Simulation summary

rev-vdW-DF2 gives adsorbed AlI3 → adsorbed AlI2 + adsorbed I on Al/Ni-terminated NiAl(110) bearing 1.2 iPr-dad ligands per nm² (1.64 nm² cell, iPr-dad: 1,4-diisopropyl-1,4-diazabutadiene) (remark: an earlier saddle may be higher) a transition-state Al–I bond length for the bond being broken of 4.30 angstrom, a ν‡ (magnitude of the imaginary frequency, fixed slab) of 15 cm-1, a net Bader charge of the adsorbate at the transition state of -0.17 e and a zero-point energy contribution to the forward activation barrier of 0.00 eV.

rev-vdW-DF2//r2SCAN+rVV10 gives the reaction Zr* + 4 F* + 4 Al(CH3)3(g) → Zr vacancy + Zr(CH3)4(g) + 4 AlF(CH3)2(g) at a top Zr atom (originally bonded to 6 F) on amorphous ZrF4 (1.39 nm² cell) (remark: r2SCAN+rVV10 missed its lab check on which materials etch; one site of one small amorphous model) a net reaction energy per atom removed of 3.80 eV.

LAK on r2SCAN geometries gives the O atom (of those within 4 Å) whose 1s level changes most at an O vacancy holding one H (charge -1; with two electrons trapped on metals) in Ga2O3 in the amorphous phase (remark: such values missed their lab check; a learned potential made the glass; some sites aren't minima in HSE06; some sites include a lasting rearrangement of the glass) an absolute value of C_Q(¹⁷O), averaged over 27 sites of 4.80 MHz, a minimum absolute nuclear quadrupole coupling constant C_Q of oxygen-17 among 27 sites of 2.76 MHz, a greatest magnitude of C_Q = e²qQ/h for ¹⁷O among 27 sites of 7.04 MHz, a site-to-site variation in the absolute ¹⁷O quadrupole coupling constant C_Q (1σ, 27 sites) of 0.93 MHz, a ¹⁷O NQCC magnitude abs(C_Q), averaged over the 4 sites where it is bonded to 2 Ga of 4.77 MHz and a ¹⁷O NQCC magnitude abs(C_Q), averaged over the 22 sites where it is bonded to 3 Ga of 4.90 MHz.

HISS predicts that a vanadium atom occupying a Mg lattice site in rock-salt magnesium oxide (M_tot = 1 μ_B at q = +2, M_tot = 2 μ_B at q = +1) (remark: such values missed their lab check) has an E_rel (q = +2, from the q = +1 geometry) of 1.36 eV, a Huang–Rhys factor S for relaxation in charge state +2 from the geometry of charge state +1 of 17, an accepting-mode phonon energy ħΩ for charge state +2, along the +2/+1 configuration coordinate of 77 meV, an E_rel (q = +1, from the q = +2 geometry) of 1.39 eV, a Huang–Rhys factor S for relaxation in charge state +1 from the geometry of charge state +2 of 18 and an accepting-mode phonon energy ħΩ for charge state +1, along the +2/+1 configuration coordinate of 72 meV.

DFT (r2SCAN) predicts that a native C interstitial in beta-silicon carbide (M_tot = 0 μ_B at q = +2, M_tot = 1 μ_B at q = +1) has a configuration coordinate displacement ΔQ for the +2/+1 transition of 1.03 amu^½ Å and a largest shift in atomic position between the relaxed +2 and +1 charge states of 0.07 angstrom.

DFT (r2SCAN) gives an O atom (bonded to 2 In and 2 Zn; 3.07 Å from the defect) at an O vacancy holding one H (charge -1; as H on metal; the missing O was bonded to 1 Ga and 3 Zn; nearest metals Zn at 1.7 Å, Ga at 2.1 Å, Zn at 2.5 Å, Zn at 2.8 Å and In at 2.8 Å) in amorphous 2:1:2 indium-gallium-zinc oxide (remark: not checked against measurements; a learned potential made the glass; it may ionize in a larger cell; metals trap two of the electrons, and in HSE06 such forms are almost never as stable as charge +1; without the cell's charged background, about 0.2 eV higher per unit of positive charge; with the core hole its sign may differ) an initial-state O 1s core-level shift (CLS) from the mean O binding energy in the defect-free film of -0.54 eV and an initial-state chemical shift of the O 1s XPS binding energy from the same atom's defect-free value of 0.09 eV.

harmonic transition-state theory on RPBE//rev-vdW-DF2 gives the step from cyclo[CCH2CHCHCCHCHCH]* and O* (initial state) to cyclo[CCHCHCHCCHCHCH]* and OH* (final state) on the Rh(100) facet a log10 of the forward reaction rate per site in s⁻¹ at unit coverages and 200 °C of 5.2, a log10 of the forward reaction rate per site in s⁻¹ at unit coverages and 300 °C of 6.6, a log10 of the forward reaction rate per site in s⁻¹ at unit coverages and 400 °C of 7.6 and a log10 of the reverse rate coefficient in s⁻¹ per surface site at 300 °C, for unit coverages of the reacting species of 4.8.

hybrid DFT (HSE06) predicts that the Zn–Ta complex (Zn_{Sn}–Ta_{Sn}) in rutile tin dioxide (charge 0, spin 1/2, about Cs symmetry, nucleus: Sn with 6 O at 2.03 to 2.09 Å, 4.82 Å from the atom with the most spin, mean of 2 alike) (remark: the isotropic part lacks core polarization) has an isotropic component of the tin-119 hyperfine tensor of 13.0 MHz and an anisotropic part (A∥ − a)/2 of the ¹¹⁹Sn hyperfine interaction of -0.85 MHz.

PBEsol ΔSCF on r2SCAN+rVV10 geometries predicts that a surface Ni atom (bonded to 9 Ni, and to C of the adsorbate; 0.1 Å above the adsorbate-free surface's top heavy atom; one of 4 alike) beside the adsorbed product of the step CoCp(CO)2 → Co(C5H5)(CO)* + CO* on bare Ni(111) (coverage 1.20 per nm²) (remark: its lab check passed, but had no case like this; its calibration, in a metal, may not carry over; the product may have lower forms; about the mean of a spin-split line) has a Ni 2p3/2 binding energy (referenced to the Fermi level, calibrated to one measured line) of 852.15 eV.

r2SCAN-D4/SMD//B3LYP-D4 gives the aqueous cleavage of the Si-O bond of Si(OH)3-OB(OH)3⁻ (a cluster model of borosilicate glass) by H3PO4 with H3O⁺ (3 additional explicit solvent waters, etchant standard state 1 mol/L, etchant pieces together from the start, second alternative route, associative) (remark: this method missed its lab check) a Gibbs free energy of activation ΔG‡ at 25 °C for the greatest climb from the reactants or any previously reached minimum of 56.9 kJ mol⁻¹.

PBE0-D3(BJ)/SMD//B3LYP-D4 with 12 explicit outer waters predicts that the formation of [Rh(NH3)2(H2O)4]³⁺ from [Rh(NH3)(H2O)5]³⁺ and NH3 in water with loss of H2O (remark: the same calculation in ωB97M-V/SMD missed its lab check; the method's mean absolute error on like measurements is 3.3 log units) has a common logarithm of the equilibrium binding constant at 25 °C of 10.0.

spin-polarized r2SCAN+rVV10 on geometries relaxed without spin gives a shorted capacitor of polar (Pca21) Hf0.5Zr0.5O2 (001) on Ti-ended TiN(111) and under Pd(111) (8 cation planes thick, ordered alloy, rock-salt TiN and fcc Pd strained to fit the film, abrupt single-domain model, polarization counted from cubic fluorite, polarized toward the top interface) (remark: the same calculation in HSE06 missed its lab check; the top electrode is strained by up to 5.4%) a Schottky barrier for electrons ΦBn (P away from the contact) of 1.26 eV, a Φn (P pointing toward the interface) of 3.40 eV, a φBp at the interface where P points from the electrode into the film of 3.43 eV and a depth of the valence-band maximum below the electrode Fermi level (P toward the interface) of 1.28 eV.

r2SCAN+rVV10 predicts that the band of the antisymmetric C-H stretch of CH3 bonded to Si (6 modes per cell) at the reacting site after the step SiMe3(NMe2) → SiMe3* + NMe2* on Ru(0001), with a quarter layer of O in hcp hollows (2×2) (cell area 1.0 nm²) (remark: such values missed their lab check in r2SCAN+rVV10; the product may have lower forms) has a harmonic vibrational frequency of the band's lowest mode of 3080 cm-1 and a harmonic wavenumber of the highest mode in the band of 3099 cm-1.

DFT (r2SCAN) gives polar orthorhombic (Pca21) Hf0.5Zr0.5O2 with Y on 12.5% of the cation sites and compensating vacancies on 3.12% of the O sites ((111) epitaxial film, biaxial strain of 0%, alloy modelled by one Hf14Zr14Y4O62 SQS, spatially uniform switching by oxygen transit through the metal planes, via Pbcm) (remark: not checked against measurements) a transition-state energy for polarization switching, relative to the initial polar state of 178.6 meV per formula unit, an E_reversed − E_initial (dopants fixed in place) of 22.1 meV per formula unit and a spontaneous polarization Ps (half the switched charge along c) of 71.0 μC cm⁻².

PBE0-D4//rev-vdW-DF2 predicts that solid Tl(C12H28NP2S2) (C12H28NP2S2 has SMILES CC(C)P(=S)(N=P([S-])(C(C)C)C(C)C)C(C)C) (molecular solid, P-1, 2 f.u. per primitive cell) (remark: the same calculation in rev-vdW-DF2 missed its lab check on differences between like compounds) has a static-lattice sublimation energy of 140.8 kJ mol⁻¹, a subl. enthalpy (298 K) of 137.4 kJ mol⁻¹ and a D4 dispersion correction to the static sublimation energy of 143.3 kJ mol⁻¹.

ωB97M-V/SMD//B3LYP-D4 with no outer waters gives the aqueous conversion of [Pb(C4H3O6)(H2O)]⁻ (distorted seesaw, singlet, ligand bound by 1 alcohol O, 1 alcohol OH and 1 carboxyl O, protonated at coordinated alcohol O) to [Pb(C4H3O6)]⁻ (trigonal pyramidal, singlet, ligand bound by 1 alcohol O and 2 carboxyl O, protonated at alcohol O) (balanced by liquid water; ligand, in any protonation state: L-tartrate) (remark: not checked against measurements) a standard ΔG at 25 °C of -13.9 kJ mol⁻¹.